DFT results

[r2SCAN+rVV10] polar o-ZrO2 with 6.25% of the cations replaced by Gd and 1.56% of the O sites left vacant as compensation, in-plane cell vectors of the polar phase's (111) plane scaled by +2% biaxial strain, own orientation of lowest energy, one special quasi-random Zr30Gd2O63 cell (remark: not checked against measurements; 4f levels left out): calculated electronic band gap (counting any defect levels) = 3.99 eV
[HSE06 on r2SCAN+rVV10 geometries] a 3-layer stack of WSe2 in AbA BaB AbA stacking, sites lettered from the bottom, anions in capitals (remark: not checked against measurements): calculated electronic band gap = 1.73 eV
[HSE06 on r2SCAN+rVV10 geometries] AlN (wurtzite), B content 12.5% of cation sites, cell and ions relaxed to zero stress, single Al42B6N48 SQS cell (remark: this method missed its lab check): calculated electronic band gap (counting any defect levels) = 5.75 eV
[r2SCAN+rVV10] 180° domain boundary on (10-10) in wurtzite MgTe, zigzag inversion domain boundary of IDB* type, (0001) biaxial strain of +3% (remark: not checked against measurements; small changes of the gap are unreliable): calculated electronic band gap (of a single domain, on the supercell's k-mesh) = 2.79 eV, calculated electronic band gap (with the walls, on the supercell's k-mesh) = 2.76 eV, VBM shift relative to a single domain = 0.03 eV, conduction band offset relative to a single domain = 0.00 eV
[HSE06] tetragonal (P42/nmc) Hf0.5Zr0.5O2 with Y on 6.25% of the cation sites and Ta on 6.25% of the cation sites, stress-free, one quasi-random Hf14Zr14Y2Ta2O64 cell (remark: not checked against measurements; the tetragonal cell is distorted, and is tetragonal only on average): calculated electronic band gap (counting any defect levels) = 5.70 eV
[HSE06 on r2SCAN+rVV10 geometries] In/F co-doped SrTiO3 perovskite (1 In replacing Ti and 1 F replacing O per 4 f.u.), minimum-energy configuration among those examined, symmetry P1, at zero applied stress (remark: not checked against measurements): calculated electronic band gap = 3.67 eV
[G0W0@r2SCAN on r2SCAN+rVV10 geometries] P6_3mc ZnO, (0001) film, ε_xx = ε_yy = -1% (remark: the same calculation in HSE06 missed its lab check; an electronic state is unsure): calculated electronic band gap = 3.09 eV
[PBEsol] tetragonal (P42/nmc) HfO2 with Y on 12.5% of the cation sites, Ge on 6.25% of the cation sites and compensating vacancies on 3.12% of the O sites, stress-free, one quasi-random Hf26Y4Ge2O62 cell (remark: not checked against measurements; the tetragonal cell is distorted, and is tetragonal only on average): calculated electronic band gap (counting any defect levels) = 4.31 eV
[HSE06] wurtzite-type Al0.67Sc0.33N substituted with magnesium on 6.25% of the cation sites and compensating nitrogen vacancies on 2.08% of the nitrogen sites, cell and ions relaxed to zero stress, single Al29Sc16Mg3N47 SQS cell (remark: this method missed its lab check): calculated electronic band gap (counting any defect levels) = 2.61 eV
[HSE06 on r2SCAN+rVV10 geometries] polar o-Hf0.5Zr0.5O2 with 3.12% of the cations replaced by Ca and 1.56% of the O sites left vacant as compensation, in-plane cell vectors of the polar phase's (111) plane scaled by +1% biaxial strain, own orientation of lowest energy, one special quasi-random Zr16Hf15CaO63 cell (remark: not checked against measurements): calculated electronic band gap (counting any defect levels) = 5.09 eV
[r²SCAN] monoclinic (P21/c) ZrO2 with Ge on 6.25% of the cation sites, with the dopants filling adjacent cation planes in turn, normal to the polar phase's b axis, stress-free, Zr30Ge2O64 cell (remark: not checked against measurements): calculated electronic band gap (counting any defect levels) = 4.19 eV
[HSE06 on r2SCAN+rVV10 geometries] polar o-Hf0.5Zr0.5O2 with 3.12% of the cations replaced by Mg and 1.56% of the O sites left vacant as compensation, (111)-oriented film at -2% epitaxial strain, biaxial, one Zr16Hf15MgO63 special quasirandom structure, uniform switching through the Pbcm phase, oxygen ions passing through the cation planes: calculated electronic band gap (at the transition state) = 5.09 eV